| Crystal | Space group | System | Theory | Remark | Surface energy [J/m²] |
|---|---|---|---|---|---|
| monoclinic Ca2Ir2GaAl(0 0 1) slab | C2/c | 6.2 Å film | SG4 | doubtful: it includes the strain energy of another functional's geometry | 1.28 |
| YRu2CP | Cmcm | (100) surface, 3.7 Å film | optB88-vdW | doubtful: it includes the strain energy of another functional's geometry | 1.98 |